The reaction O-H* + Si2Cl6 → O-Si(SiCl3)Cl2* + HCl (first ligand exchange; SiCl3 = trichlorosilyl) on amorphous SiO2 with 4.1 OH/nm² (1.45 nm² supercell) was studied in ωB97M-V//r²SCAN+rVV10 (remark: r2SCAN+rVV10 missed its lab check on barriers; one patch of a glass that a learned potential made), where its ΔE‡ (from the adsorbed state) equals 0.85 eV, its transition-state energy relative to the separated reactants equals 0.01 eV, its reverse barrier from the adsorbed products equals 0.99 eV and its maximum uphill energy along the full pathway through desorption, from any state to any later one equals 0.86 eV. The etch step Cl2(g) → Cl (held as an anion, near the surface but with no covalent bond to it) + Cl (on a further Si and a further Si), with the surface's Si-Si parted (the first reaction of Cl2 near the Si-Si back bond of (*Si)SiCl3; once the site has reacted with 2 Cl2) on Si(100)-(2×1), with one Cl on each dimer atom (1.18 nm² cell) was studied in rev-vdW-DF2//r²SCAN+rVV10 (remark: r2SCAN+rVV10 missed its lab check on barriers; a higher saddle may lie on the way; another bond may react more easily; includes the strain of a crowded layer), where its barrier height measured from the adsorbed state equals 0.80 eV, its transition-state energy relative to the separated reactants equals 0.63 eV, its activation energy of the reverse reaction equals 0.23 eV and its overall activation barrier (maximum energy increase from any state to a subsequent one) equals 0.80 eV.